First-principles data

polar orthorhombic (Pca21) HfO2 with Mg on 6.25% of the cation sites and compensating vacancies on 3.12% of the O sites, stress-free, one quasi-random Hf30Mg2O62 cell; r2SCAN+rVV10; volume per cation site 33.07 Å³; average anion off-centring along the polar direction, relative to the fluorite sites 0.250 Å